Simulation summary

r2SCAN+rVV10 run on amorphous Si87Ca13 oxynitride with 43% N (remark: a learned potential made the glass) finished: average Ca Born effective charge Z* = 2.39 e, average N Born effective charge Z* = -2.19 e, average O Born effective charge Z* = -1.85 e, average Si Born effective charge Z* = 3.15 e
r2SCAN+rVV10 run on Si-Y-O-N glass (cation ratio Si:Y = 78:22, N/(N+O) = 0.73) (remark: a learned potential made the glass) finished: mass per unit volume = 3.569 g/cm³, Young's modulus of elasticity = 180.229 GPa, average cation coordination number = 4.592, mean bond distance = 1.947 Å, formation energy E_f = -1.753 eV atom⁻¹
r²SCAN run on non-crystalline Ni–W–B (50 at.% Ni, 33 at.% W and 17 at.% B) (remark: a learned potential made the glass) finished: volumetric mass density = 13.2 g/cm³
r2SCAN+rVV10 run on Si-Zr-Mg-O-N glass (cation ratio Si:Zr:Mg = 57:22:21, N/(N+O) = 0.05) (remark: a learned potential made the glass) finished: mass per unit volume = 3.295 g/cm³, Young's modulus of elasticity = 96.028 GPa, average cation coordination number = 4.612, mean bond distance = 1.861 Å, formation energy E_f = -3.008 eV atom⁻¹
r2SCAN+rVV10 run on Si–C–N–O glass (24 at.% Si, 52 at.% C, 14 at.% N and 10 at.% O, 2.413 g/cc) (remark: a learned potential made the glass) finished: isochoric specific heat capacity from harmonic phonons at 500 K = 1.08 J/(g K), isochoric specific heat capacity from harmonic phonons at 600 K = 1.18 J/(g K)
r²SCAN run on non-crystalline Co–Fe–Sc–B (45 at.% Co, 18 at.% Fe, 15 at.% Sc and 22 at.% B) (remark: a learned potential made the glass) finished: isochoric specific heat capacity from harmonic phonons at 100 K = 0.242 J/(g K), isochoric specific heat capacity from harmonic phonons at 150 K = 0.343 J/(g K), isochoric specific heat capacity from harmonic phonons at 200 K = 0.404 J/(g K), isochoric specific heat capacity from harmonic phonons at 250 K = 0.442 J/(g K), isochoric specific heat capacity from harmonic phonons at room temperature = 0.468 J/(g K), isochoric specific heat capacity from harmonic phonons at 400 K = 0.498 J/(g K)
r2SCAN+rVV10 run on amorphous Ga24Se76 (remark: a learned potential made the glass; its conductivities tend to be high) finished: Cahill minimum lattice thermal conductivity at room temperature = 0.29 W/(m K), Cahill–Pohl κ_min in the high-temperature limit = 0.30 W/(m K), longitudinal acoustic (LA) sound velocity v_LA = 2.36 km/s, shear wave velocity = 1.31 km/s
HSE06 run on silicon-nitrogen-oxygen glass (40 at.% Si, 40 at.% N and 20 at.% O), O-site F (F_{O}), mean of the individual site values, E_F at the valence band top, Δμ = 0 relative to the F2 and O2 molecules (remark: this method failed its lab check in oxides; a learned potential made the glass) finished: formation energy in charge state +1 = -0.86 eV, formation energy in charge state 0 = 2.18 eV
r2SCAN+rVV10 run on Ti0.55Hf0.27Al0.18Ox glass (remark: a learned potential made the glass) finished: optical dielectric constant = 4.76, static dielectric constant ε_0 = 21.6
r2SCAN with HSE06's shift run on Ge–Sb–Se glass (36 at.% Ge, 28 at.% Sb and 36 at.% Se) (remark: a learned potential made the glass; this method failed a lab check: Tauc gap, between like materials) finished: calculated Tauc optical gap = 0.447 eV
HSE06 run on amorphous Ge36Si14Te50 (remark: a learned potential made the glass) finished: calculated E_gap (excl. tail states) = 1.423 eV
r2SCAN+rVV10 run on Ge–Si–S glass (40 at.% Ge, 23 at.% Si and 37 at.% S) (remark: a learned potential made the glass) finished: isochoric specific heat capacity from harmonic phonons at 500 K = 0.499 J/(g K), isochoric specific heat capacity from harmonic phonons at 600 K = 0.507 J/(g K)
r2SCAN+rVV10 run on Si0.5Al0.21La0.17Sr0.12Ox glass (remark: a learned potential made the glass) finished: optical dielectric constant = 2.79, static dielectric constant ε_0 = 9.11
HSE06 run on hafnium-silicon-nitrogen-oxygen glass (18.2 at.% Hf, 18.2 at.% Si, 18.2 at.% N and 45.5 at.% O), Ag at an interstitial site (Ag_{i}) (remark: this method failed its lab check in oxides; a learned potential made the glass) finished: SD of the (+1/0) level above E_V over sites = 0.35 eV, SD of the (0/-1) level above E_V over sites = 0.41 eV, SD of the (+1/-1) level above E_V over sites = 0.34 eV
r2SCAN+rVV10 run on Al-Si-O-N glass (cation ratio Al:Si = 56:44, N/(N+O) = 0.05) (remark: a learned potential made the glass) finished: average Al Born effective charge Z* = 2.76 e, average N Born effective charge Z* = -2.01 e, average O Born effective charge Z* = -1.74 e, average Si Born effective charge Z* = 3.18 e
r2SCAN+rVV10 run on Hf-Al-O-N glass (cation ratio Hf:Al = 55:45, N/(N+O) = 0.5) (remark: a learned potential made the glass; this method failed its lab check; its conductivities tend to be low) finished: κ_AF at 100 K = 0.346 W/(m K), κ_AF at 150 K = 0.497 W/(m K), κ_AF at 200 K = 0.622 W/(m K), κ_AF at 250 K = 0.718 W/(m K), κ_AF at 400 K = 0.885 W/(m K), κ_AF at 500 K = 0.941 W/(m K)